Calculated properties

Formula; Space group; Theory; Smallest principal effective mass of holes [m_0]; Hole effective mass in the heaviest direction [m_0]; m*_DOS,h [m_0]; Energy separation between the highest and second-highest valence bands at the VBM k-point [eV]; Minimum splitting between the top two valence bands near the VBM [eV]; Energy separation between the VBM and the opposite-spin valence band edge [eV]
LaPO4; I41/amd; DFT (r2SCAN); 2.90; 7.58; 5.84; 0.45; 0.00; 0.00